{"compound": "Sn2Mn3Sc3", "space_group": "P-6m2", "method": "PBEsol", "remark": "doubtful: it includes the strain energy of another functional's geometry", "formation enthalpy [eV per atom]": -0.1}
{"compound": "TiZrN2", "space_group": "R-3m", "method": "rSCAN", "remark": "doubtful: it includes the strain energy of another functional's geometry", "formation enthalpy [eV per atom]": -1.9}